compound  space group  theory  total magnetic moment per atom [μB per atom]
Ce3Ni2Sn7  Cmmm  r2SCAN  0.1